DFT results

Formula & Method & Remark & Energy of substitutional O relative to the lowest-energy O configuration there [eV] & Interstitial O energy relative to the most stable O site there [eV] \\
\hline
O diffusion in bulk bcc Mo & DFT-PBEsol & the same calculation in r2SCAN missed its lab check & 0.21 & 0.00 \\
grain boundary diffusion of O along the Σ3(111)[1-10] symmetric tilt boundary of fcc Al & RPBE & the same calculation in r2SCAN missed its lab check & 0.53 & 0.00 \\
grain boundary diffusion of O along the Σ3(111)[1-10] symmetric tilt boundary of fcc Cu & DFT-r2SCAN & this method missed its lab check & 0.36 & 0.00 \\
grain-boundary diffusion of O along the (11-22)[1-100] symmetric tilt boundary of hcp Ru & DFT-r2SCAN & this method missed its lab check & 0.45 & 0.00 \\
GB diffusion of O in fcc Rh, Σ9 (221)[1-10] symmetric tilt boundary & DFT-r2SCAN & this method missed its lab check & 0.43 & 0.00 \\